Computed values

- CCsFO₃Sn (P-6m2): EV93 hole mass (harmonic mean over directions) 0.631 m_e
- AlAs₂Ga₂N (I-4m2): r²SCAN hole mass (harmonic mean over directions) 0.152 m_e
- Al₇As₂Sb₅ (R3m): GGA-PBEsol hole mass (harmonic mean over directions) 0.191 m_e, shear modulus (Hill average) 30.95 GPa, Young's modulus (Hill average) 78.69 GPa, elastic constant C11 103.3 GPa, elastic constant C12 36.02 GPa
- AuGeNaSe₂ (P2/c): r²SCAN hole mass (harmonic mean over directions) 0.398 m_e
- InGaAl2Sb4 (I-4): LDA hole mass (harmonic mean over directions) 0.083 m_e
- ordered Cs₀.₅K₀.₅H (R3m): GGA-PBEsol hole mass (harmonic mean over directions) 0.778 m_e, shear modulus (Hill average) 8.08 GPa, Young's modulus (Hill average) 19.92 GPa, elastic constant C11 22.54 GPa, elastic constant C12 8.50 GPa
- Al₃Cl₄InO₄ (Fmm2): HSE06+D3(BJ) (remark: doubtful) hole mass (harmonic mean over directions) 1.585 m_e
- AsCa₂NaO (P4/mmm): GGA-PBEsol hole mass (harmonic mean over directions) 0.183 m_e, shear modulus (Hill average) 49.00 GPa, Young's modulus (Hill average) 116.4 GPa, elastic constant C11 135.6 GPa, elastic constant C12 38.91 GPa
- Cd2Br3Cl3 (C2): GGA-PBEsol hole mass (harmonic mean over directions) 2.257 m_e, highest zone-centre vibration of the computed cell 268.2 cm⁻¹, energy of mixing from CdBr3 and CdCl3 in the C2 structure -13.80 meV/atom
- BeMg₇Se₈ (P3m1): mBEEF hole mass (harmonic mean over directions) 0.659 m_e
- Ga₂KLiS₄ (I-4): GGA-PBEsol hole mass (harmonic mean over directions) 1.010 m_e, shear modulus (Hill average) 13.94 GPa, Young's modulus (Hill average) 36.63 GPa, elastic constant C11 72.82 GPa, elastic constant C12 27.47 GPa
- AgMg₄Rb₃Sb₄ (I4mm): r²SCAN (remark: doubtful: the gap is so narrow that the bands may be inverted) hole mass (harmonic mean over directions) 0.311 m_e
- CdHgSe₄Zn₂ (Amm2): r²SCAN hole mass (harmonic mean over directions) 0.175 m_e
- Pb₃S₅Zn₂ (R3m): optB88-vdW hole mass (harmonic mean over directions) 0.703 m_e
- Cd₂CsNa₂O₄Rb (Cm): AM05 hole mass (harmonic mean over directions) 2.722 m_e, energy of mixing from CsNaCdO2 and RbNaCdO2 in the C2/m structure 0.710 meV/atom
- Lu3ScS3O4 (Amm2): r²SCAN hole mass (harmonic mean over directions) 0.779 m_e, highest zone-centre vibration of the computed cell 576.7 cm⁻¹, energy of mixing from Lu4S3O4 and Sc4S3O4 in the Amm2 structure -5.376 meV/atom
- O₉Sc₄Sr₃ (R-3m): LDA hole mass (harmonic mean over directions) 1.196 m_e
- BaNa₂S₂Se₂Sn (C2): GGA-PBEsol hole mass (harmonic mean over directions) 1.083 m_e
- Ba₂Cl₂Te (P-3m1): TASK (remark: doubtful) hole mass (harmonic mean over directions) 1.948 m_e
- CsBeAs (P4/nmm): vdW-DF3-opt1 hole mass (harmonic mean over directions) 0.271 m_e, shear modulus (Hill average) 20.39 GPa, Young's modulus (Hill average) 47.60 GPa, energy relative to the C2/m structure 105.7 meV/atom, Poisson's ratio (Hill average) 0.168
- InLiS₂ (P-3m1): r²SCAN (remark: doubtful) hole mass (harmonic mean over directions) 0.624 m_e
- MgPdO3 (P6322): GGA-PBEsol hole mass (harmonic mean over directions) 3.698 m_e, shear modulus (Hill average) 50.16 GPa, Young's modulus (Hill average) 132.1 GPa, elastic constant C11 174.1 GPa, elastic constant C12 79.58 GPa
- Cs₂Ir₃RbS₆ (Cm): TM hole mass (harmonic mean over directions) 0.975 m_e, energy of mixing from CsIrS2 and RbIrS2 in the R3m structure 3.520 meV/atom
- AlSnTe₃ (P-31m): LDA hole mass (harmonic mean over directions) 0.451 m_e, shear modulus (Hill average) 9.50 GPa, Young's modulus (Hill average) 25.60 GPa, elastic constant C11 87.57 GPa, elastic constant C12 29.15 GPa